Computed values

With DD-PBE0 on HSE06 geometries, we obtain for interstitial hydrogen (H_i) in Si (charge 0, spin 1/2, about D3d symmetry, nucleus: Si with 4 Si at 2.36 Å, 6.64 Å from the atom with the most spin, mean of 2 alike) (remark: this charge is never the stable one; probably depends on the cell's size; the isotropic part lacks core polarization) a ²⁹Si isotropic hyperfine coupling constant of -7.76 MHz and a ²⁹Si anisotropic hyperfine parameter b (with A∥ = a + 2b) of -0.04 MHz.